1. monoclinic TiPdSi2 (space group #11): GGA-PBEsol cell parameter a 4.869 angstrom, b 3.518 angstrom, unit-cell parameter c 6.869 angstrom, D_calc 5.951 g/cm^3, average distance from each atom to its closest neighbor 2.420 angstrom, conventional-cell β 93.36 °
2. orthorhombic Be3ZnO4 (space group #38), under +3.6% shear between [001] and [010]: r²SCAN calculated direct band gap 4.227 eV
3. Mg2ZnO3 (space group Pmmm), at 1.5 GPa: GGA-PBEsol calculated direct band gap 2.621 eV
4. SnW2MoS8 (space group P3m1): PBE+D3(BJ) DOS within ~0.4 eV of EF 0.078 states/eV per atom